Calculated properties

crystal & symmetry & system & theory & remark & result \\
\hline
amorphous In-Ga-Zn-O (In:Ga:Zn = 1:1:2) & - & O atom (bonded to 1 In and 3 Zn; 3.50 Å from the defect) at an O vacancy holding one H (charge -1; as H on metal; the missing O was bonded to 1 In, 1 Ga and 2 Zn; nearest metals Zn at 2.0 Å, Ga at 2.0 Å, In at 2.1 Å, Zn at 2.3 Å and Zn at 3.4 Å) & DFT (r2SCAN) & not checked against measurements; a learned potential made the glass; it may ionize in a larger cell; metals trap two of the electrons, and in HSE06 such forms are almost never as stable as charge +1; without the cell's charged background, about 0.2 eV higher per unit of positive charge; with the core hole its sign may differ & initial-state oxygen 1s core-electron binding energy minus its mean value in the film without defects 0.03 eV; initial-state O 1s core-level binding energy shift relative to the same atom in the defect-free structure 0.22 eV \\
zinc-blende SiGe & F-43m & vacancy of Ge, an ordered alloy, net spin 0 μB at charge 0 and 1 μB at charge -1 & HISS & the same atoms are lower as another defect; the spin is unsure & mass-weighted displacement ΔQ between charge states 0 and -1 3.80 amu^½ Å; maximum atomic displacement between charge states 0 and -1 0.24 Å \\
gaseous MoHF2⁻ & - & quintet, anion of: difluorohydridomolybdenum & ωB97X-D3(BJ) & - & ZPVE 0.201 eV \\
adsorbate-free Ir (111) facet & - & C atom (bonded to H and 2 C, and to Ir of the surface; one of 2 alike) of intact adsorbed pyrrole, surface coverage 0.98 nm⁻² & PBEsol ΔSCF on r²SCAN+rVV10 geometries & its lab check passed, but had no case like this & C 1s binding energy (referenced to the Fermi level, calibrated to one measured line) 284.66 eV \\
oxygen vacancy near the SiO2/Si(001) interface & - & 3.1 Å from interface 2 on the amorphous SiO2 side, bonded to 2 Si atoms, EF at the valence-band top of Si, relative to molecular O2 & DFT (r2SCAN) & one site in one model; probably a metastable form; the defect moves or rebonds away from this site; not converged with the cell's size; not checked against measurements & ΔHf (q = +2) 7.68 eV \\
gaseous IrCp(N2) & - & name: (cyclopentadienyl)(dinitrogen)iridium & ωB97M-V without VV10//ωB97X-D3(BJ) & - & permanent dipole moment 1.62 D \\
amorphous In-Ga-Zn oxide (In:Ga:Zn = 1:1:4) & - & O atom (bonded to 3 In and 1 Zn; 2.93 Å from the defect) at interstitial H (charge -1; as H on metal; nearest metals In at 1.8 Å, In at 2.0 Å, Zn at 3.0 Å, Zn at 3.0 Å and Zn at 3.2 Å) & HSE06 on r²SCAN geometries & such values missed their lab check; a learned potential made the glass; usually not the lowest form at this charge; includes a lasting rearrangement of the glass & ¹⁷O NMR quadrupolar coupling parameter C_Q -3.10 MHz \\
amorphous InGaZnO4 of low density (5.24 g/cm³) & - & Ga atom (bonded to 4 O; 3.33 Å from the defect) at an O vacancy (charge +2; the missing O was bonded to 2 In and 2 Zn; nearest metals Zn at 2.3 Å, In at 2.5 Å, Zn at 3.1 Å, Ga at 3.3 Å and In at 3.3 Å) & DFT (r2SCAN) & such values missed their lab check; a learned potential made the glass & C_Q(⁷¹Ga) 13.7 MHz; electric field gradient asymmetry parameter 0.22 \\